With CCSD(T)//ωB97X-D3(BJ), we obtain for the gas-phase dissociation Nb(NtBu)Br → NbBr + NtBu (remark: not checked against measurements; a large triples correction) a bond dissociation energy at 0 K of 5.77 eV. With CCSD(T)//ωB97X-D3(BJ), we obtain for the gas-phase dissociation Nb(O)HEt2 → NbHEt2 + O (remark: not checked against measurements; some of this molecule's thresholds have a large triples correction) a bond dissociation energy at 0 K of 7.95 eV. With r2SCAN-D4//ωB97X-D3(BJ), we obtain for the unimolecular gas-phase decomposition of AsH2(NiPr2) to AsH2 + NiPr2 (remark: not checked against measurements) a bond dissociation energy at 0 K of 1.90 eV. With PBE0-D3(BJ)//ωB97X-D3(BJ), we obtain for the gas-phase dissociation PtMe2(PMe3) → PtMe2 + PMe3 (remark: not checked against measurements) a bond dissociation energy at 0 K of 1.83 eV. Calculations on the gas-phase dissociation InMe3(OMe2) → InMe3 + Me2O with CCSD(T)//ωB97X-D3(BJ) (remark: not checked against measurements) yield a bond dissociation energy at 0 K of 0.58 eV. Calculations on the gas-phase dissociation InCl3(NCMe) → InCl3 + MeCN (NCMe: acetonitrile) with CCSD(T)//ωB97X-D3(BJ) (remark: not checked against measurements) yield a bond dissociation energy at 0 K of 0.95 eV. With CCSD(T)//ωB97X-D3(BJ), we obtain for the gas-phase dissociation Se(OH)(OtBu) → Se(OtBu) + OH (remark: not checked against measurements) a bond dissociation energy at 0 K of 2.89 eV. With CCSD(T)//ωB97X-D3(BJ), we obtain for the reaction MoF2Cl4(g) → MoF2Cl3(g) + Cl(g) (remark: not checked against measurements; some of this molecule's thresholds have a large triples correction) a bond dissociation energy at 0 K of 1.46 eV. With PBE0-D3(BJ)//ωB97X-D3(BJ), we obtain for the unimolecular gas-phase decomposition of Cr(CO)5(PH3) to Cr(CO)5 + PH3 (remark: not checked against measurements) a bond dissociation energy at 0 K of 1.59 eV. Calculations on the gas-phase dissociation MnCp(CO)(PF3) → MnCp(CO) + PF3 with B2GP-PLYP-D3(BJ)//ωB97X-D3(BJ) (remark: not checked against measurements; a ground state's spin is unsure; spin-contaminated) yield a bond dissociation energy at 0 K of 1.58 eV. Calculations on the gas-phase dissociation SnMe3(GeH3) → SnMe2(GeH3) + CH3 with CCSD(T)//ωB97X-D3(BJ) (remark: not checked against measurements) yield a bond dissociation energy at 0 K of 2.93 eV. With PBE0-D3(BJ)//ωB97X-D3(BJ), we obtain for the gas-phase dissociation PH2(hmds) → PH(hmds) + H (hmds: bis(trimethylsilyl)amido) (remark: not checked against measurements) a bond dissociation energy at 0 K of 3.03 eV. Calculations on the gas-phase dissociation Co(MeCp)(chd) → Co(chd) + MeCp (chd: 1,3-cyclohexadiene) with PBE0-D3(BJ)//ωB97X-D3(BJ) (remark: not checked against measurements; the double hybrid and the other functionals disagree; a ground state's spin is unsure) yield a bond dissociation energy at 0 K of 3.96 eV. With ωB97M-V//ωB97X-D3(BJ), we obtain for the gas-phase dissociation SeMe(NEt2) → Se(NEt2) + CH3 (remark: not checked against measurements) a bond dissociation energy at 0 K of 2.20 eV. Calculations on the gas-phase dissociation SbH2(NiPr2) → SbH(NiPr2) + H with PBE0-D3(BJ)//ωB97X-D3(BJ) (remark: not checked against measurements) yield a bond dissociation energy at 0 K of 2.49 eV. Calculations on the gas-phase dissociation Cr(CO)4(CNMe) → Cr(CO)3(CNMe) + CO (CNMe: methyl isocyanide) with B2GP-PLYP-D3(BJ)//ωB97X-D3(BJ) (remark: not checked against measurements) yield a bond dissociation energy at 0 K of 1.84 eV.